First-principles data

tetragonal ZnGa<sub>2</sub>SiAs<sub>4</sub> [I-4, #82] / at 0 K, r2SCAN / max. clamped EO coefficient r<sub>ij</sub> 2.41 pm/V / maximum clamped EO figure of merit n³r/ε<sub>r</sub> (ε<sub>r</sub> in the field direction) 7.01 pm/V / maximum clamped electro-optic figure of merit n³r 93.0 pm/V
monoclinic MgBe<sub>2</sub>Se<sub>3</sub> [Cc, #9] / at 0 K, r2SCAN / max. clamped EO coefficient r<sub>ij</sub> 0.75 pm/V / maximum clamped EO figure of merit n³r/ε<sub>r</sub> (ε<sub>r</sub> in the field direction) 1.12 pm/V / maximum clamped electro-optic figure of merit n³r 8.79 pm/V
NaBa3Ti5Ta3O21 [Cmc21] / at 0 K, LDA / max. clamped EO coefficient r<sub>ij</sub> 3.23 pm/V / maximum clamped electro-optic figure of merit n³r 43.6 pm/V / maximum clamped EO figure of merit n³r/ε<sub>r</sub> (ε<sub>r</sub> in the field direction) 0.77 pm/V
AgHg2BS4 [Pmn21] / at 0 K, r2SCAN / max. clamped EO coefficient r<sub>ij</sub> 10.45 pm/V / maximum clamped electro-optic figure of merit n³r/ε (ε along the field) 12.87 pm/V / maximum clamped electro-optic figure of merit n³r 246.4 pm/V
trigonal Ba<sub>3</sub>Ga<sub>3</sub>TaSi<sub>2</sub>O<sub>14</sub> [P321, #150] / at 0 K, r2SCAN / max. clamped EO coefficient r<sub>ij</sub> 1.10 pm/V / maximum clamped EO figure of merit n³r/ε<sub>r</sub> (ε<sub>r</sub> in the field direction) 0.57 pm/V / maximum clamped electro-optic figure of merit n³r 6.5 pm/V
orthorhombic Ti<sub>2</sub>Sn<sub>3</sub>O<sub>10</sub> [Cmm2, #35] / at 0 K, r2SCAN / max. clamped EO coefficient r<sub>ij</sub> 4.93 pm/V / maximum clamped electro-optic figure of merit n³r/ε (ε along the field) 0.60 pm/V / maximum clamped electro-optic figure of merit n³r 56.2 pm/V
monoclinic RbNaCd<sub>3</sub>O<sub>4</sub> [Cm, #8] / at 0 K, r2SCAN / max. clamped EO coefficient r<sub>ij</sub> 5.27 pm/V / maximum clamped electro-optic figure of merit n³r/ε (ε along the field) 4.43 pm/V / maximum clamped electro-optic figure of merit n³r 45.5 pm/V
orthorhombic AgAsO<sub>2</sub> [Pna2<sub>1</sub>, #33] / at 0 K, r2SCAN / max. clamped EO coefficient r<sub>ij</sub> 8.75 pm/V / maximum clamped electro-optic figure of merit n³r 89.5 pm/V / maximum clamped electro-optic figure of merit n³r/ε (ε along the field) 5.35 pm/V
monoclinic Cu<sub>2</sub>ZnSiSeS<sub>3</sub> [Cm, #8] / at 0 K, r2SCAN / max. clamped EO coefficient r<sub>ij</sub> 1.27 pm/V / maximum clamped EO figure of merit n³r/ε<sub>r</sub> (ε<sub>r</sub> in the field direction) 2.63 pm/V / maximum clamped electro-optic figure of merit n³r 25.0 pm/V
orthorhombic AgZnPS<sub>4</sub> [Pna2<sub>1</sub>, #33] / at 0 K, r2SCAN / max. clamped EO coefficient r<sub>ij</sub> 3.25 pm/V / maximum clamped EO figure of merit n³r/ε<sub>r</sub> (ε<sub>r</sub> in the field direction) 5.32 pm/V / maximum clamped electro-optic figure of merit n³r 46.4 pm/V
sulvanite Cu3NbTe4 [P-43m] / at 0 K, r2SCAN+rVV10 / max. clamped EO coefficient r<sub>ij</sub> 1.43 pm/V / maximum clamped electro-optic figure of merit n³r 41.1 pm/V / maximum clamped electro-optic figure of merit n³r/ε (ε along the field) 4.21 pm/V
Al2GeTe [I-42d] / at 0 K, r2SCAN+rVV10 / max. clamped EO coefficient r<sub>ij</sub> 3.01 pm/V / maximum clamped electro-optic figure of merit n³r 95.8 pm/V / maximum clamped electro-optic figure of merit n³r/ε (ε along the field) 7.80 pm/V